r²SCAN run on BaLa₂Co₅NiSi₆ (space group I-4m2) finished: shear modulus G = 59 GPa, modulus of elasticity = 145 GPa
r²SCAN run on Mn₂CoAlC (space group P4/mmm) finished: shear modulus G = 88 GPa, modulus of elasticity = 218 GPa
r²SCAN run on Zr (space group P6₃/mmc) finished: shear modulus G = 28 GPa, modulus of elasticity = 75 GPa [measured: Zr (hexagonal, P63/mmc): shear modulus 33 GPa, Young's modulus 94.5 GPa (298 K)]
r2SCAN+rVV10 run on Ir₂Si (space group P-3m1) finished: shear modulus G = 163 GPa, modulus of elasticity = 412 GPa